interstitial C near the interface of SiO2 on the polar faces of 4H-SiC (model 3), 5.4 Å into the 4H-SiC from interface 2, the C face, (000-1), of 4H-SiC against SiO2, bonded to 1 C + 2 Si at charge +2, bonded to 4 Si at charge -2 by TASK (remark: one site in one model; the same calculation in HSE06 missed its lab check) -> thermodynamic transition level ε(+2/+1) relative to the 4H-SiC valence band maximum 0.67 eV, thermodynamic transition level ε(+1/0) relative to the 4H-SiC valence band maximum 1.33 eV, thermodynamic transition level ε(0/-1) relative to the 4H-SiC valence band maximum 2.47 eV